| formula | case | functional | remark | result |
|---|---|---|---|---|
| a free-standing (0001) film of 7 cation layers cut from α (corundum, R-3c) Al2O3 | indexed on a 4.8 × 4.8 × 13.0 Å cell, 2×2 cell, bare, doped with 1 Sc for Al per 78 Å² cell, dopants in the second cation layer | r2SCAN+rVV10 | not checked against measurements | solution energy (taking up bixbyite Sc2O3 and giving off corundum) 0.932 eV per Sc; change on doping in the vacuum-level step (face near the dopants minus far face) -0.11 eV |
| free-standing wz-AlN(0001) (bulk space group P6_3mc, thickness of 7 cation layers) | 2×2 cell, with 3 × (OH⁻ added on the positive face and H⁺ added on the negative face), doped with 1 Sc for Al per 33 Å² cell, dopants in the outermost cation layer at the polarization's positive face | PBEsol on r2SCAN+rVV10 geometries | not checked against measurements; includes a lasting rearrangement of the host | solution energy (taking up rock-salt ScN and giving off wurtzite AlN) -0.237 eV per Sc |